Formula; Case; Theory; Remark; Result
hydroxylated α-Al2O3(1-102), with 4.1 terminal OH and 4.1 bridging OH per nm²; etch step *Al + *OH + HI(g) → *Al-I + H2O(g) (HI turning OH into H2O), 1.22 nm² cell; rev-vdW-DF2//r2SCAN+rVV10; "not checked against measurements; a better way to the gas may need less"; desorption energy of the gas-phase product 1.33 eV
β-Si3N4(0001) with 6.0 Si-H and 6.0 NH per nm²; etch step (*N)2(*NH)SiH + HF(g) + HF(g) → (*N)(*NH)SiHF + *NH + HF(g) (HF breaking the Si-N back bond (to *N), with a second HF as the proton's relay), 1.50 nm² cell; HSE06-D3(BJ)//r2SCAN+rVV10 with a ωB97M-V cluster correction; "not checked against measurements; a better way to the gas may need less"; desorption energy of the gas-phase product 0.35 eV
Ge(100)-(2×1), with one SH and one H on each dimer, and every SH on the same side of the row; etch step (*Ge)2(*GeH)Ge(SH) + HF(g) + H2O(g) → (*Ge)(*GeH)GeF(SH) + *GeH + H2O(g) (HF breaking the Ge-Ge back bond, with H2O as the proton's relay), at a site where one Ge atom starts bonded to S at 2.26, Ge at 2.45, Ge at 2.46, Ge at 2.50 Å, 1.28 nm² cell; HSE06-D3(BJ)//r2SCAN+rVV10; "not checked against measurements; a better way to the gas may need less"; desorption energy (E_des) of the gas-phase product 0.45 eV
GaN(10-10) slab whose top Ga atoms each carry one NH2 and whose top N atoms each carry one H; reaction N-H* + Ti(NMe2)4 → N-Ti(NMe2)3* + HNMe2 (first ligand exchange), slab area 0.99 nm² per cell; r2SCAN+rVV10; "not checked against measurements; includes a rearrangement after desorption"; desorption energy E_des of the gaseous product -0.13 eV
F/SiO2(0001) (α-quartz, F coverage 9.7 nm⁻²); etch step (*O)2SiF2 + HF(g) + NH3(g) → (*O)SiF3 + *OH + NH3(g) (HF breaking the Si-O back bond, with NH3 as the proton's relay), supercell cross-section 1.44 nm²; HSE06-D3(BJ)//r2SCAN+rVV10 with a CCSD(T) cluster correction; "not checked against measurements; a better way to the gas may need less"; desorption energy of the gas-phase product 0.60 eV